Q: What does ωB97X-D3(BJ) give for an intermediate of the gas-phase silylation Ni(CH2CHCH2)Cp + Si2Cl6 → Ni(SiCl3)Cp + SiCl3CH2CHCH2 (singlet spin state, its reacting bonds limited to the old nickel–carbon and the new nickel–silicon)?
A: The length of the Ni–C bond that is cleaved in the reaction is 1.97 Å, the Mayer bond order (MBO) of the Ni–C bond cleaved during the reaction is 0.92, the scissile Si–Si bond distance is 3.22 Å, the Mayer bond order of the silicon–silicon bond that breaks during the reaction is 0.12, the nickel–silicon distance for the bond that the reaction forms is 2.19 Å and the nickel-silicon bond order from Mayer analysis for the bond that the reaction forms is 0.80.